Computed values

We ran rev-vdW-DF2 on Ti(NH)Br₃* → TiBr₃* + NH* on N/Ti-terminated TiN(100) and found that its length of the breaking Ti-N bond in the transition state is 3.72 Å, its modulus of the imaginary harmonic frequency of the transition structure on a rigid slab is 152 1/cm, its net Bader charge on the adsorbate in the activated complex is -1.14 e and its ZPVE correction to the forward barrier height is -0.04 eV. When the reaction Ti(CH3NCH2)(N(CH3)2)* → Ti(N(CH3)2)* + CH3NCH2* on Si/Ti-terminated C54-TiSi2(131) (axes a < b < c) is calculated with rev-vdW-DF2 (remark: the barrier may be too low, as DFT didn't follow the whole path), the length of the breaking Ti-N bond in the transition state is 2.77 Å, the modulus of the imaginary harmonic frequency of the transition structure on a rigid slab is 80 1/cm, the net Bader charge on the adsorbate in the activated complex is -0.38 e and the ZPVE correction to the forward barrier height is -0.05 eV.